Within PBEsol + Landauer transport, W at the Σ5 (210)[001] symmetric tilt grain boundary in fcc Ir (substituting for Ir, 3.03 solute atoms per nm²) (remark: the same calculation in r2SCAN missed its lab check on pure metals' clean boundaries; may not be converged) is found to have a specific resistance added to the clean boundary's of 0.196 fΩ m², a specific resistance of 0.644 fΩ m², a mean electron reflection probability of 57.0 % and a Landauer conductance per area of 0.8860 ×10¹⁵ S/m².
Within ωB97M-V/SMD//B3LYP-D4 with no outer waters, the aqueous conversion of [Al(C6H4O2)2(H2O)2]⁻ (octahedral, singlet, ligand bound by 4 phenolic O) to [Al(C6H4O2)2(H2O)]⁻ (trigonal bipyramidal, singlet, ligand bound by 4 phenolic O) (balanced by liquid water; ligand, in any protonation state: catecholate) (remark: not checked against measurements) is found to have a standard Gibbs energy change at 25 °C of -0.4 kJ/mol.
Within ωB97M-V//r2SCAN+rVV10, the reaction AsH3 → AsH2* + H* (with the H going to the surface's O, opening one of the surface's Si-O bonds) on methylated amorphous SiO2 with 2.8 × 10¹⁴ Si-CH3/cm² and 1.4 × 10¹⁴ OH/cm² (SiOCH model) (1.45 nm² supercell) (remark: not checked against measurements; one patch of a glass that a learned potential made; the slab may have a lower form) is found to have a reaction energy (from the separated reactants to the adsorbed products) of 1.34 eV.
Within r2SCAN-D4//ωB97X-D3(BJ), the gas-phase dissociative ionization e⁻ + SiPh(OMe)2 → Si(OMe)2⁺ + Ph + 2 e⁻ (remark: not checked against measurements) is found to have a thermochemical threshold energy at 0 K of 10.48 eV.
Within HSE06, N_Al in 2H-aluminum nitride (total magnetic moment 1 μB for q = -1 and 2 μB for q = -2) is found to have a mass-weighted displacement ΔQ between the charge states (-1/-2) of 5.06 amu^½ Å and a largest displacement of an atom between the charge states (-1/-2) of 0.98 Å.
the gas-phase dissociative ionization e⁻ + Ru(acac)2(CO) → Ru(acac)(CO)⁺ + acac + 2 e⁻ (acac: acetylacetonato) was studied in ωB97M-V//ωB97X-D3(BJ) (remark: not checked against measurements), where its thermochemical threshold energy at 0 K equals 10.82 eV.
P_As at the (111) extrinsic stacking fault in GaAs (gallium arsenide) (F-43m) (in the q = 0 charge state) was studied in r2SCAN (VASP) (remark: not checked against measurements; no larger than its uncertainty), where its change in the fault energy per 1% of sites (of the As sites, estimated for a dilute random solution) equals -0.1 mJ/m².
An O atom (bonded to 1 In, 1 Ga and 1 Zn; 2.98 Å from the defect) at an O vacancy (charge +2; the missing O was bonded to 2 In and 1 Ga; nearest metals Ga at 1.9 Å, In at 2.4 Å, In at 2.6 Å, Ga at 3.5 Å and Ga at 3.5 Å) in amorphous phase of InGaZnO4 (270 K/ps quench) was studied in HSE06 on r2SCAN geometries (remark: such values missed their lab check; a learned potential made the glass), where its quadrupole coupling C_Q of ¹⁷O equals 5.96 MHz.
Within r2SCAN+rVV10, monoclinic (P21/c) Hf0.5Zr0.5O2 with Ca on 3.12% of the cation sites and compensating vacancies on 1.56% of the O sites (clamped to the polar phase's (111) plane at +1% biaxial strain, in its own lowest orientation, one quasi-random Zr16Hf15CaO63 cell) is found to have a mean Born effective charge of Ca of 2.59 e, a mean Born effective charge of Hf of 5.18 e, a mean Born effective charge of Zr of 5.25 e and a mean Born effective charge of O of -2.61 e.
Within r2SCAN on r2SCAN+rVV10 geometries, a surface O atom (bonded to 3 Hf, and to Hf of the adsorbate; 1.2 Å below the adsorbate-free surface's top heavy atom) beside reacted HfCl4 (split into Cl3Hf (on Hf and O) and Cl (on Hf)) on hydroxylated monoclinic HfO2(-111) surface (2.3 terminal OH/nm², 2.3 bridging OH/nm²) (adsorbate coverage of 0.76 per nm²) (remark: other products may be lower) is found to have a Bader charge of O (ground state) of -1.36 e and a Bader charge of O (with the core hole, counting its charge) of -0.84 e.
Within HISS, O-deficient site (V_O) with added N close to the a-SiO2/a-InGaZnO4 interface (2.2 angstroms inside the InGaZnO4 (amorphous) from interface 1) (remark: one site in one model; a lower structure may be missing; a nearby site is lower; a lower state of another sort isn't counted; includes a wider rearrangement of the stack; an unsure charge correction; not checked against measurements) is found to have a binding energy (positive if bound) relative to a free N atom (Fermi level at the VBM of amorphous InGaZnO4) of 6.33 eV and a binding energy (positive if bound) relative to a free N atom (Fermi level at mid-gap of amorphous InGaZnO4) of 2.77 eV.
Butylphosphonic acid adsorbed on amorphous Al2O3 with 7.2 OH/nm² (1.11 nm² supercell) was studied in transition-state theory on r2SCAN+rVV10 (remark: not checked against measurements; one patch of a glass that a learned potential made; the slab has a lower form), where its Arrhenius activation energy of molecular desorption (250 °C) equals 2.59 eV, its log10 of the prefactor of molecular desorption in s⁻¹ (250 °C) equals 22.2, its log10 of the rate constant of molecular desorption in s⁻¹ (150 °C) equals -8.7, its log10 of the rate constant of molecular desorption in s⁻¹ (250 °C) equals -2.8, its log10 of the rate constant of molecular desorption in s⁻¹ (350 °C) equals 1.2 and its log10 of the rate constant of molecular desorption in s⁻¹ (450 °C) equals 4.1.
Pnma Rh2Si(010) roughened by 0.5 monolayer of its own atoms on random lattice sites (mean of 2 samples, 80 Å² surface cell) was studied in PBEsol + Boltzmann transport (remark: the same calculation in r2SCAN missed its lab check on pure metals; a wider cell would probably scatter more), where its diffuseness 1 - p of electron scattering (share of drift momentum lost, 0 if specular) equals 0.680, its added resistivity times thickness per surface of a thick film (averaged over current directions) equals 15.44 μΩ cm nm, its added resistivity times thickness per surface of a thick film (current along [100]) equals 20.65 μΩ cm nm and its added resistivity times thickness per surface of a thick film (current along [001]) equals 10.26 μΩ cm nm.
Within transition-state theory on optB88-vdW//r2SCAN+rVV10, hydridodimethylaluminium adsorbed on clean TiN(100) surface (1.16 nm² supercell, gas pressure 10 Pa) (remark: not checked against measurements) is found to have a log10 of the equilibrium fractional coverage by the intact molecule, ignoring reactions (250 °C) of 0.0.
EtSH adsorbed on bare bixbyite Y2O3(111) (coverage 0.52 per nm², intact) was studied in HSE06-D3//r2SCAN+rVV10 (remark: not checked against measurements; at best metastable, as a reacted form is lower in r2SCAN+rVV10), where its adsorption energy (negative if bound) equals -1.17 eV.
Within r2SCAN+rVV10, isopropanol adsorbed on Mo (110), bare (1.12 nm² supercell) is found to have a molecular adsorption energy (negative if bound) of -1.21 eV.
A Zn atom (with a share of the trapped electrons; neighbours O at 1.90, 1.95 and 2.03 Å; nearest metal Zn at 2.58 Å; 2.61 Å from the defect) at an O vacancy holding one H (charge -1; as H on metal; the missing O was bonded to 2 Ga and 2 Zn; nearest metals Ga at 1.8 Å, Ga at 2.2 Å, Zn at 2.4 Å, Zn at 2.6 Å and Zn at 2.9 Å) in a-In–Ga–Zn–O with cation ratio In:Ga:Zn = 1:3:6 was studied in LAK ΔSCF on r2SCAN geometries (remark: not checked against measurements; a learned potential made the glass; metals trap two of the electrons, and in HSE06 such forms are almost never as stable as charge +1; without the cell's charged background, about 0.2 eV higher per unit of positive charge), where its core-level Zn 2p binding-energy shift (relative to its element's mean in the defect-free film) equals -0.23 eV.
H_i in monoclinic zirconia (charge 0, spin 1/2, about C1 symmetry, nucleus: Zr with 7 O at 2.08 to 2.26 Å, 3.24 Å from the atom with the most spin) was studied in HSE06 (remark: this charge is never the stable one), where its net spin on the atom (in its Voronoi cell) equals 0.149 electrons, its net s spin on the atom (in its PAW sphere) equals 0.008 electrons, its net p spin on the atom (in its PAW sphere) equals 0.001 electrons, its net d spin on the atom (in its PAW sphere) equals 0.103 electrons and its net f spin on the atom (in its PAW sphere) equals 0.001 electrons.
LaAlO3 with the perovskite structure (biaxially strained (001) film, ε = -2%, space group I4/mcm, pseudo-cubic frame with a ≤ b) was studied in PBEsol (remark: not checked against measurements), where its lattice constant a equals 3.704 Å, its lattice constant b equals 3.704 Å, its lattice constant c equals 3.850 Å, its volume per formula unit equals 52.82 Å³ and its mean bond angle at the anions that join octahedra equals 169.9 degrees.
Within PW6B95-D3(BJ)//ωB97X-D3(BJ) (ωB97X-V for some structures), the reactant complex of the gas-phase oxidative addition Ru(C6H6) + HI → RuH(C6H6)I (triplet) (remark: not checked against measurements) is found to have an enthalpy at 298 K relative to the separated reactants of -73.0 kJ/mol.
Within LDA, monoclinic (P21/c) HfO2 with La on 3.12% of the cation sites and Nb on 3.12% of the cation sites (stress-free, one quasi-random Hf30LaNbO64 cell) (remark: not checked against measurements) is found to have an energy relative to the polar Pca21 phase of -39.5 meV per formula unit.
Si_i in diamond cubic silicon (charge 0, atom: Si with 5 Si at 2.35 to 2.48 Å, bonded to the defect's own Si) was studied in r2SCAN ΔSCF (remark: such values missed their lab check; one k-point can split like atoms by about 0.3 eV; the frozen core may make Si's shifts 10 to 20% too large), where its core-level Si 2p binding-energy shift (relative to the perfect crystal) equals 0.38 eV, its initial-state part of the Si 2p shift (relative to the perfect crystal) equals 0.47 eV and its final-state (screening) part of the Si 2p shift (relative to the perfect crystal) equals -0.09 eV.
An O atom (bonded to 3 Ga; 3.10 Å from the defect) at interstitial H (charge +1; as a hydroxyl; nearest metals Ga at 2.3 Å, Ga at 2.4 Å, Zn at 2.4 Å, Ga at 2.7 Å and Ga at 2.8 Å) in amorphous gallium-zinc oxide (5:1 Ga:Zn) was studied in HSE06 on r2SCAN geometries (remark: such values missed their lab check; a learned potential made the glass), where its quadrupole coupling C_Q of ¹⁷O equals 5.18 MHz.
Within HSE06 + transition-state theory with a kT/h prefactor, a Si dangling bond bonded to two C atoms and one N atom near the interface between nitrided SiO2 and 4H-SiC(11-20) (0.6 Å into the 4H-SiC from interface 2, total charge 0, reaction: Si-H → bare Si + H in a nearby bond) (remark: one path at one site in one model; the bonds that change differ from those named; this method missed its lab check) is found to have a log10 of the zero-point-corrected forward rate per second (at 125 °C) of -26.8, a log10 of the zero-point-corrected forward rate per second (at 400 °C) of -10.4, a log10 of the zero-point-corrected reverse rate per second (at 125 °C) of 7.6 and a log10 of the zero-point-corrected reverse rate per second (at 400 °C) of 10.0.
Within transition-state theory on r2SCAN+rVV10, the reaction [C4H9S]* + Ru(EtCp)(NC4H4) → EtCp* + [C4H9S]Ru(NC4H4) (Ru(EtCp)(NC4H4) = (ethylcyclopentadienyl)(pyrrolyl)ruthenium) at a full inhibitor layer of butanethiol (bound by BuSH → C4H9S* + ½ H2; 5.7 per nm²), less one molecule per cell, on Ru (0001), bare (1.57 nm² supercell, gas pressure 10 Pa) (remark: not checked against measurements; an inhibitor lifts off the surface, over an unknown barrier; from a constrained structure, not a true saddle; includes a rearrangement of the surface; the final products' energy is unknown; the top may be a constrained point on the way into the layer; with estimated vibrations) is found to have a log10 of the net rate per site in s⁻¹, ignoring competing reactions (150 °C) of -31.5, a log10 of the net rate per site in s⁻¹, ignoring competing reactions (250 °C) of -25.7 and a log10 of the net rate per site in s⁻¹, ignoring competing reactions (350 °C) of -21.7.
Si-N bond breaking by H2O in the water-solvated Si(CH3)3-NHSiH3 cluster model of SiCN (microsolvated by 3 additional waters, in pure water, direct adduct-free channel) was studied in ωB97M-V/SMD//B3LYP-D4 (remark: this method missed its lab check; ωB97M-V's Si-N barriers are far below those from measured etch rates), where its Gibbs energy barrier at 25 °C (largest rise from the reactants or any minimum reached first) equals 120.8 kJ/mol and its log10 of the Eyring rate per bond in s⁻¹ (25 °C, in pure water) equals -8.4.
formation of the Cl⁺ fragment ion from gaseous C2H5Cl⁺ by neutral loss of C2H5 (parent molecule: chloroethane) was studied in ωB97M-V//ωB97X-D3(BJ) (remark: not checked against measurements), where its dissociation energy at 0 K equals 5.78 eV.
Within RPBE//rev-vdW-DF2, an adlayer of MoCp on Mo/Si-terminated tetragonal MoSi2(110) (1.61 nm² cell) (remark: not checked against measurements) is found to have a mean formation energy per adsorbate (0.6 per nm², against Mo(s), CH4(g) and H2(g)) of 6.20 eV, a mean formation energy per adsorbate (1.9 per nm², against Mo(s), CH4(g) and H2(g)) of 6.12 eV, a mean formation energy per adsorbate (2.5 per nm², against Mo(s), CH4(g) and H2(g)) of 6.30 eV, a mean formation energy per adsorbate (3.7 per nm², against Mo(s), CH4(g) and H2(g)) of 6.69 eV and a mean formation energy per adsorbate (4.3 per nm², against Mo(s), CH4(g) and H2(g)) of 6.86 eV.
SiH3I on Si-terminated NbSi2(10-12) was studied in detailed balance with unit sticking on rev-vdW-DF2 (remark: this method missed its lab check on binding energies; some starts fell apart, so it may be short-lived), where its log10 of the desorption rate constant in s⁻¹ (200 °C) equals 10.7, its log10 of the desorption rate constant in s⁻¹ (300 °C) equals 11.5 and its log10 of the desorption rate constant in s⁻¹ (400 °C) equals 12.0.
Within PBE0-D3(BJ), the gas-phase reaction SiMe3(OSiH3) → SiMe2(OSiH3) + Me is found to have a bond dissociation enthalpy at 298 K of 379.6 kJ/mol and a reaction entropy at 298 K and 1 bar of 170 J/(mol K).
N_i in fluorite calcium fluoride (Δμ_i = 0 for all elements, relative to the elemental phases) was studied in HSE06 (remark: a lower state may be missing; not checked against measurements), where its formation energy with Fermi level at valence band top (charge -1) equals 12.07 eV and its formation energy with Fermi level at valence band top (charge -2) equals 18.32 eV.
Ruddlesden-Popper Sr3Ti2O7 with 2 La for Sr and 2 Al for Ti in 2 formula units (lowest arrangement found, stress-free, space group Cmcm, the ideal Ruddlesden-Popper cell's axes a ≤ b) was studied in LDA (remark: not checked against measurements), where its lattice constant a equals 3.782 Å, its lattice constant b equals 3.782 Å, its lattice constant c equals 19.968 Å, its volume per formula unit equals 142.79 Å³ and its mean bond angle at the anions that join octahedra equals 174.1 degrees.